First-principles data

Q: What does rev-vdW-DF2 give for an ordered monolayer of the carboxylic acid C12H24O3 (R-COOH → RCOO* + ½ H2, R = 11-hydroxyundecyl) on pristine Al(111) (areal density 4.84 nm⁻², 1-molecule supercell) (remark: not checked against measurements)?
A: The work function of the uncoated surface is 4.32 eV.

Q: What does ωB97X-D3(BJ) give for the vapor-phase oxidative addition (OA) step Rh(CH2CHCH2)(CO) + SiH2Cl2 → Rh(CH2CHCH2)(SiH2Cl)Cl(CO) (remark: an atom bridges the metal and another atom in the product)?
A: The Hirshfeld charge on the Rh in the product is 0.27 e.

Task: estimate the ωB97M-V/C-PCM//B3LYP-D4 result for the silicon nitride wet-etch step in which water, aided by H3PO4, cleaves the Si-N bond of the model cluster Si(OH)3-NHSi(NH2)3 in aqueous solution (3 additional explicit waters, etchant concentration 1 mol/L, associative mechanism, alternative to the lowest-energy path located) (remark: this method missed its lab check; ωB97M-V's Si-N barriers are far below those from measured etch rates).
Answer: Gibbs energy barrier at 25 °C (largest rise from the reactants or any minimum reached first) 77.1 kJ/mol

Q: What does r2SCAN+rVV10//rev-vdW-DF2 give for AlH3(N(CH3)3) adsorbed on Al-terminated γ-TiAl(110) precovered with 8.8 Cl per nm² (surface cell area 1.37 nm²) (remark: the same calculation in rev-vdW-DF2 missed its lab check on clean surfaces; the surface itself rearranges; the layer rearranges into a lower form than its reference; an adsorbed state may be short-lived; it may split as it lands; the layer has a lower arrangement that the search missed; the search may have missed a lower arrangement of the layer; may include a further rebuilding of the surface; the layer is metastable; the slab's lower magnetic state isn't used)?
A: The adsorption energy (negative if bound) is -2.19 eV.

Q: What does r²SCAN give for a vacancy on the In sublattice paired with N at the P position in zinc-blende InP (charge -3, C3v symmetry, local vibrational mode: the 2nd highest of 2, in a phonon gap) (remark: its lab check passed, but had no case like this; less sure, as it changed much with one k-point)?
A: The isotope shift of the harmonic wavenumber (¹⁵N in place of ¹⁴N at the defect's N) is -3.8 cm-1.

Q: What does HSE give for Ga on Si's site next to interstitial Na in alpha-quartz SiO2 (P3221) (charge +1, spin 1/2, about C1 symmetry, nucleus: Si with 4 O at 1.59 to 1.70 Å, 1.7 Å from the atom with the most spin) (remark: HSE06, which gave the structure, may spread the hole too far)?
A: The net spin on the atom (in its Voronoi cell) is -0.011 electrons, the net s spin on the atom (in its PAW sphere) is -0.004 electrons, the net p spin on the atom (in its PAW sphere) is -0.009 electrons and the net d spin on the atom (in its PAW sphere) is -0.003 electrons.

Q: What does HSE06 on r2SCAN geometries give for an H atom (neighbours In at 1.85 Å (which has 4 O), In at 2.12 Å (5 O), In at 2.25 Å (5 O); nearest O at 2.56 and 2.58 Å) at an O vacancy holding two H (charge 0; as two H on metals; the missing O was bonded to 3 In; nearest metals In at 2.0 Å, In at 2.1 Å, In at 2.2 Å, In at 3.3 Å and Zn at 3.3 Å) in a-InZnO (In:Zn = 5:1) (remark: such values missed their lab check, which had only other elements; a learned potential made the glass)?
A: The quadrupole coupling C_Q of ²H is 0.054 MHz and the field-gradient asymmetry η is 0.39.

Q: What does G0W0@ωB97X-D3(BJ)//ωB97X-D3(BJ) give for gaseous TeHEt (name: ethylhydridotellurium) (remark: not checked against measurements)?
A: The binding energy of occupied level 2 (counted from the highest, with levels of like energy grouped) is 10.5 eV, the binding energy of occupied level 3 (counted from the highest, with levels of like energy grouped) is 12.1 eV, the binding energy of occupied level 4 (counted from the highest, with levels of like energy grouped) is 13.2 eV, the binding energy of occupied level 5 (counted from the highest, with levels of like energy grouped) is 13.6 eV, the binding energy of occupied level 6 (counted from the highest, with levels of like energy grouped) is 14.9 eV and the binding energy of occupied level 7 (counted from the highest, with levels of like energy grouped) is 15.9 eV.

Q: What does HISS + one-dimensional multiphonon theory with HSE06 coupling give for Rh at the Ga position in beta-Ga2O3 (at the Ga site with 6 O neighbors (average distance 2.00 Å), spin moment 1 μB in the +1 charge state and 0 μB in the 0 charge state) (remark: the host also self-traps holes; such values missed their lab check badly, and real capture can be far faster)?
A: The direct multiphonon capture cross-section at 300 K (hole capture at charge 0) is 2.2e-18 cm².

Q: What does r²SCAN give for Y diffusing by the vacancy mechanism in Nb (Im-3m, No. 229) (occupying the Nb lattice site, associated with a missing Nb atom)?
A: The Bader charge of Y (at the transition state) is 1.20 e, the magnetic moment of Y (at the transition state) is 0 μB, the relaxation volume (at the transition state) is 1.5 Å³ and the shortest Y-Nb distance (at the transition state) is 2.94 Å.

Task: estimate the r²SCAN result for Be at the Ga position in 3C-GaP (defect charge -1, local symmetry Td).
Answer: mean distance from Be to 4 P neighbours (for the defect's Be, 64-site cell, one k-point) 2.217 Å and net spin moment 0 μB

Task: estimate the r2SCAN on HSE06 geometries result for a vacancy on the Al sublattice paired with Ga at the Al position in sapphire (Al2O3) (charge 0, spin 3/2, about C1 symmetry, nucleus: O with 4 Al at 1.86 to 2.07 Å, 5.56 Å from the atom with the most spin) (remark: a state with opposed spins is lower; the ground state is unsure; in a test radical the isotropic part was over 25% off the all-electron value).
Answer: isotropic ¹⁷O hyperfine coupling a -13.2 MHz and axial ¹⁷O hyperfine coupling b (A∥ = a + 2b) -8.74 MHz